At the r2SCAN meta-GGA level, a monoclinic WMoSiGe₃(010) slab (space group Cm, monoclinic) (8.2-Å-thick slab) shows a mean nearest-neighbour distance of 2.587 Å, a geometric slab thickness excluding atomic radii of 6.742 Å and a shortest nearest-neighbor distance of 2.484 Å. At the r2SCAN meta-GGA level, the Re_Ti defect (site 2 of 2) in Ni3Ti-type TiPd₃ (1 of 12 replaced) shows a spin polarization P close to the Fermi level of 30.67 %. At the HSE06+D3 level, BaAg2F12 (space group P-4m2) shows a calculated E_gap of 3.29 eV. At the TM level, the Si_C defect (site 3 of 3) in rhombohedral Hf₄Ti₄C₅ (space group R3m, rhombohedral) (1 of 10 replaced) (remark: doubtful: it includes the strain energy of another functional's geometry) shows an energy of substitution of 2.06 eV.